Fe3Co4NiB4 (Cm), Mn substituting for Fe (next to 4 B, 5 Co, 3 Fe and 3 Ni), 1 in 9 / HSE06 / density of states within about 0.4 eV of the Fermi energy 0.226 states/eV per atom / spin polarization near the Fermi level 3.19 % / net spin magnetisation per cell 47.83 Bohr magnetons / maximum spin magnetic moment on a single atom 3.584 Bohr magnetons
Mg2Co3Ga (P6_3/mmc), (10-10) surface plane, film thickness 4.2 Å / HSE06 (remark: doubtful: it includes the strain energy of another functional's geometry) / E_surf 1.48 J/m^2
FeGaGe (Fddd), (010) surface, 4.3 Å film / HSE12s (remark: doubtful: it includes the strain energy of another functional's geometry) / E_surf 0.61 J/m^2
high-pressure clinoenstatite (MgSiO3) (C2/c), point defect Fe_{Si}, Fe doping level: 25% / PBEsol / net spin magnetisation per cell 4 Bohr magnetons / maximum spin magnetic moment on a single atom 2.810 Bohr magnetons
Sn2PtSe6 (R-3) / r2SCAN+rVV10 / ΔE_f -0.47 eV/atom
Mn2TiS4 (Cm), (010) surface, 6.4 Å film / PBEsol / mean nearest-neighbour (NN) spacing 2.240 Å / distance between the top and bottom atomic planes of the slab 5.755 Å / shortest interatomic distance 2.150 Å
SrAuZn11 (P-1), neutral point defect V_{Zn} (next to 1 Au, 1 Sr and 12 Zn), 26-atom host supercell, chemical potentials taken from the elemental phases / PET-OMat-S (machine-learned potential) / E_form 0.57 eV
Ca5Zn4Ge (P4/mmm), (110) surface, 5.1 Å film / LDA / E_vac − E_F 1.82 eV
Mo3N2 (C2/c), neutral point defect Mo_{i}, 30-atom simulation cell, Mo-rich chemical potentials / r2SCAN+SOC (remark: doubtful: it includes the strain energy of another functional's geometry) / E_form 6.36 eV
Mg5ZnO6 (P-4m2), (110) surface plane, film thickness 7.9 Å / HSEsol / calculated VBM–CBM gap 3.35 eV
CrIr2Rh (P4/mmm) / r2SCAN / density of states within about 0.4 eV of the Fermi energy 0.784 states/eV per atom / spin polarization near the Fermi level 31.54 % / maximum spin magnetic moment on a single atom 2.449 Bohr magnetons
cubic SrTiO3 (Pm-3m), point defect La_{Sr}, on 1 of 8 sublattice sites / PET-OMat-S (machine-learned potential) / ΔE_sub -1.36 eV
MgBeCd4Zn2Te8 (Cm) / r2SCAN / ΔE_f -0.58 eV/atom
NaZnSO4F (C2/c), neutral point defect V_{Na}, calculated in a cell of 32 atoms / HSE06 / calculated largest energy gap near the Fermi level 6.436 eV / calculated highest occupied to lowest unoccupied eigenvalue gap 0.091 eV / net spin magnetisation per cell 1 Bohr magnetons / maximum spin magnetic moment on a single atom 0.097 Bohr magnetons
CsLaTe2 (P6_3/mmc), neutral point defect Te_{i}, calculated in a cell of 32 atoms / r2SCAN / maximum atomic displacement in the host lattice 3.079 Å
ScZr2N3, (10-10) film, about 11 Å thick ({211} on the underlying cubic axes), with O for the outermost N / HSE06 / E_vac − E_F 3.71 eV